DFT results

- Mo3Co (No. 223): DFT (PBEsol) (remark: doubtful) total magnetic moment per atom 0.33 Bohr magnetons per atom